Calculated properties

Within SOGGA, Cu2HgSnSe2Te2 [P1] (P1 ordering, 67% unlike pairs) (remark: doubtful: it includes the strain energy of another functional's geometry) is found to have an energy difference ΔE with respect to the C2 ordered configuration of 3.768 meV per atom. Within HSE12, Hf4TeSe3 [P1] (remark: doubtful: it includes the strain energy of another functional's geometry) is found to have an energy difference ΔE with respect to the C2 ordered configuration of -7.377 meV per atom. ordered Hg0.2Zn0.4Cd0.4S0.2Te0.8 [P1] (P1 ordering, 56% unlike pairs) was studied in LC-ωPBE (remark: doubtful: it includes the strain energy of another functional's geometry), where its energy difference ΔE with respect to the C2 ordered configuration equals 4.510 meV per atom. Within SOGGA, Mg2Ge2P3As [Pm] (P1 order with 58% unlike pairs) (remark: doubtful: it includes the strain energy of another functional's geometry) is found to have an energy difference ΔE with respect to the C2 ordered configuration of 79.28 meV per atom. Within SOGGA11-X, ordered LiAlSe0.5S1.5 [Fmm2] (P1 ordering, 67% unlike pairs) (remark: doubtful: it includes the strain energy of another functional's geometry) is found to have an energy difference ΔE with respect to the C2 ordered configuration of 26.27 meV per atom. Within r²SCAN, SrMoWS6 [C2/c] is found to have an energy difference ΔE with respect to the C2 ordered configuration of 0.018 meV per atom. Within HSE12s, ordered MgSnP0.5As1.5 [Amm2] (remark: doubtful: it includes the strain energy of another functional's geometry) is found to have an energy difference ΔE with respect to the C2 ordered configuration of 78.43 meV per atom. Within BLYP, ZrTiN2 [C2/m] (remark: doubtful: it includes the strain energy of another functional's geometry) is found to have an energy difference ΔE with respect to the C2 ordered configuration of -3.616 meV per atom. Hf3TaSiGe [Ama2] was studied in optB86b-vdW (remark: doubtful: it includes the strain energy of another functional's geometry), where its energy difference ΔE with respect to the C2 ordered configuration equals -1.089 meV per atom. Li2PbSnS2Se2 [P2] (P2 order with 44% unlike pairs) was studied in r²SCAN+rVV10 (remark: doubtful: it includes the strain energy of another functional's geometry), where its energy difference ΔE with respect to the C2 ordered configuration equals 4.548 meV per atom. Within mBEEF, ordered Hf0.5Zr0.5Ta0.5Nb0.5Sn [Ama2] (remark: doubtful: it includes the strain energy of another functional's geometry) is found to have an energy difference ΔE with respect to the C2 ordered configuration of 0.622 meV per atom. Within PBEsol, YScN2 [C2/m] is found to have an energy difference ΔE with respect to the C2 ordered configuration of -0.229 meV per atom.